1. Al4S4TeSe in Imm2: HSE06 energy of mixing from Al2S2Se and Al2S2Te in the I41md structure 1.526 meV/atom